{"compound": "C", "space_group": "P63/mmc", "system": "cleavage on the (10-10) plane, graphitic structure", "method": "r²SCAN+rVV10", "remark": "this method missed its lab check; may depend on the slab's thickness; r2SCAN probably overstates the clean faces' magnetism; leaves out plastic flow and lattice trapping", "Griffith mode-I fracture toughness (lowest over the crack front's directions) [MPa m^0.5]": 0.95, "Griffith mode-I fracture toughness (highest over the crack front's directions) [MPa m^0.5]": 2.64}